First-principles data

Task: estimate the HSE06 ΔSCF on r²SCAN+rVV10 geometries result for an N atom (in C6H17N3Zr; bonded to 2 C and Zr; N-C 1.44 to 1.45 Å, N-Zr 2.04 Å; one of 2 alike) of the adsorbed product of the step O-Zr(NMe2)3* + H → O-Zr(NMe2)2(NMeCH2)* + H2 (earlier: Zr(NMe2)4 binds at O-H and loses NMe2 as HNMe2) on α-cristobalite SiO2(101) surface with 4.9 single silanol groups per nm² (coverage 0.61 per nm²) (remark: its lab check passed, but had no case like this; the product may have lower forms).
Answer: N 1s binding energy (referenced to the vacuum level of the adsorbate-free surface, calibrated to one measured line) 403.12 eV

Q: What does r²SCAN ΔSCF on r²SCAN+rVV10 geometries give for an N atom (bonded to H and 2 C, and to Zn of the surface; donating an H bond to O) of intact adsorbed HNMe2 on hydroxylated wurtzite ZnO(0001) with a bridging OH density of 5.6 × 10¹⁴ cm⁻² (coverage 0.92 per nm²) (remark: the slab has an unscreened polarization field; the slab's own field lowers the top's lines by roughly 0.2 eV against the substrate's; a bond of the surface opens)?
A: The N 1s binding energy (referenced to the vacuum level of the adsorbate-free surface, calibrated to one measured line) is 403.34 eV.

Task: estimate the HSE06 ΔSCF on r²SCAN+rVV10 geometries result for an N atom (in C11H22HfN3; bonded to 2 C and Hf) of reacted HfCp(NMe2)3 (split into C11H22HfN3 (on N and Si) and H (on N)) on adsorbate-free β-Si3N4(0001) (coverage 0.67 per nm²) (remark: its lab check passed, but had no case like this; the surface is metastable, as it has a lower form; other products may be lower).
Answer: N 1s binding energy (referenced to the vacuum level of the adsorbate-free surface, calibrated to one measured line) 403.93 eV and N 1s binding energy shift relative to the substrate peak 1.27 eV

Q: What does r²SCAN ΔSCF on r²SCAN+rVV10 geometries give for an N atom (in C6H4N3; bonded to N and C) of reacted benzotriazole (split into C6H4N3 (on Hf) and H (on O)) on clean monoclinic HfO2(-111) slab (coverage 0.76 per nm²) (remark: its lab check passed, but had no case like this; other products may be lower)?
A: The N 1s binding energy (referenced to the vacuum level of the adsorbate-free surface, calibrated to one measured line) is 404.18 eV.

Task: estimate the PBEsol ΔSCF on r²SCAN+rVV10 geometries result for an N atom (bonded to 2 C and Zr, and to Si of the surface; one of 2 alike) of intact adsorbed Zr(NEtMe)4 on bare NiSi(010), in the setting Pnma, whose b is the shortest axis (coverage 0.44 per nm²) (remark: its lab check passed, but had no case like this; the thin slab distorts; the surface is metastable, as it has a lower form; partly dissociated, with a bond stretched by over 18%).
Answer: N 1s binding energy (referenced to the Fermi level, calibrated to one measured line) 399.03 eV

Q: What does r²SCAN ΔSCF on r²SCAN+rVV10 geometries give for an N atom (bonded to H and 2 C, and to Ru of the surface) of intact adsorbed HNEtMe on (2×2)-O/Ru(0001) (0.25 ML, hcp hollow) (coverage 0.99 per nm²) (remark: its lab check passed, but had no case like this)?
A: The N 1s binding energy (referenced to the Fermi level, calibrated to one measured line) is 399.59 eV.

Task: estimate the r²SCAN ΔSCF on r²SCAN+rVV10 geometries result for an N atom (in C12H33N4Zr; bonded to H, 2 C and Zr) of reacted Zr(NEtMe)4 (turned into C12H33N4Zr (with H from the slab, on Ga and O)) on a-InGaZnO4 functionalized with OH at 6.9 groups/nm² (coverage 0.43 per nm²) (remark: its lab check passed, but had no case like this; one small patch, and a learned potential made the glass; the surface is metastable, as it has a lower form; other products may be lower).
Answer: N 1s binding energy (referenced to the vacuum level of the adsorbate-free surface, calibrated to one measured line) 404.33 eV

Task: estimate the r²SCAN ΔSCF on r²SCAN+rVV10 geometries result for an N atom (bonded to 3 C, and to Ge of the surface) of intact adsorbed NMe3 on clean (100) surface of germanium with p(2×2) ordering of buckled dimers (coverage 0.78 per nm²).
Answer: N 1s binding energy (referenced to the vacuum level of the adsorbate-free surface, calibrated to one measured line) 405.61 eV

Q: What does HSE06 ΔSCF give for an added N atom (bonded to 1 Al at 1.80 Å, 1 Ga at 1.91 Å and 1 In at 2.10 Å; 0.1 Å into the amorphous In3GaZn2O8 from the interface) at an O vacancy with added N (charge -1; 0.1 Å into the amorphous In3GaZn2O8 from the interface) in a stack of amorphous Al2O3 on amorphous In3GaZn2O8 (remark: atoms' shifts narrowly missed their lab check; one small model of the interface)?
A: The N 1s core-electron binding energy (CEBE) relative to Ev of amorphous In3GaZn2O8, after one-point calibration to experiment is 393.44 eV.

Task: estimate the HSE06 ΔSCF on r²SCAN+rVV10 geometries result for an N atom (bonded to 2 N, and to Ti of the surface) of intact adsorbed benzotriazole on bare (101) surface of anatase TiO2 (coverage 0.86 per nm²) (remark: its lab check passed, but had no case like this).
Answer: N 1s binding energy (referenced to the vacuum level of the adsorbate-free surface, calibrated to one measured line) 406.39 eV

Task: estimate the r²SCAN ΔSCF on r²SCAN+rVV10 geometries result for an N atom (bonded to 2 C and Zr) of intact adsorbed Zr(NEtMe)4 on uncovered, distorted (100) face of TaN in its cubic phase (coverage 0.65 per nm²) (remark: its lab check passed, but had no case like this; the thin slab distorts; the surface is metastable, as it has a lower form; the slab is probably too thin, so it may be 0.4 eV off; the hole is probably overscreened in this small cell; a charge-transfer final state, so the main line may lie higher).
Answer: N 1s binding energy (referenced to the Fermi level, calibrated to one measured line) 398.76 eV, N 1s binding energy shift relative to the substrate peak 0.34 eV and final-state contribution to the N 1s core-level shift relative to the substrate peak 1.46 eV

Task: estimate the HSE06 ΔSCF on r²SCAN+rVV10 geometries result for an N atom (in a molecule with no bond to the surface; bonded to 2 C and Hf; one of 4 alike) of intact adsorbed Hf(NEt2)4 on hydroxylated (0001) surface of α-Al2O3 with a bridging OH density of 15.3 nm⁻² (coverage 0.73 per nm²) (remark: its lab check passed, but had no case like this).
Answer: N 1s binding energy (referenced to the vacuum level of the adsorbate-free surface, calibrated to one measured line) 401.93 eV

Task: estimate the PBEsol ΔSCF on r²SCAN+rVV10 geometries result for a surface N atom (bonded to 5 Ti, and to W of the adsorbate; 0.1 Å below the adsorbate-free surface's top heavy atom) beside the adsorbed product of the step WF5* → WF4* + F* (earlier: WF6 dissociates at its bond to F) on pristine TiN(100) (coverage 0.86 per nm²) (remark: its lab check passed, but had no case like this; the product may have lower forms).
Answer: N 1s binding energy (referenced to the Fermi level, calibrated to one measured line) 397.86 eV and N 1s binding energy shift relative to the substrate peak 0.43 eV

Q: What does r²SCAN ΔSCF on r²SCAN+rVV10 geometries give for an N atom (bonded to 2 C, and to Pt of the surface) of intact adsorbed pyridine on clean Pt(111) (coverage 0.94 per nm²) (remark: its lab check passed, but had no case like this)?
A: The N 1s binding energy (referenced to the Fermi level, calibrated to one measured line) is 397.88 eV.

Task: estimate the LAK ΔSCF on r²SCAN geometries result for an added N atom (bonded to 2 Ta at 1.87 to 2.00 Å and 1 Hf at 2.12 Å; 1.6 Å into the amorphous HfO2 from the electrode's outer plane) at interstitial N (1.6 Å into the amorphous HfO2 from the electrode's outer plane) in a stack of amorphous HfO2 between TaN(001) electrodes with 4.8 more O per nm² (remark: atoms' shifts narrowly missed their lab check; one small model of the interface; the stack has a lower, rebuilt form; includes a wider rearrangement of the stack).
Answer: N 1s BE (vs. EF, calibrated to one measured line) 395.97 eV and N 1s binding energy shift with respect to the average peak position within the electrode without the defect -2.00 eV

Q: What does PBEsol ΔSCF on r²SCAN+rVV10 geometries give for an N atom (in C8H23HfN4; bonded to 2 C and Hf; N-C 1.45 to 1.46 Å, N-Hf 2.07 Å; one of 2 alike) of reacted Hf(NMe2)4 (split into C8H23HfN4 (on C) and H (on C)) on clean diamond(100) in the symmetric-dimer (2×1) structure (coverage 0.99 per nm²) (remark: its lab check passed, but had no case like this; other products may be lower)?
A: The N 1s binding energy (referenced to the vacuum level of the adsorbate-free surface, calibrated to one measured line) is 402.89 eV.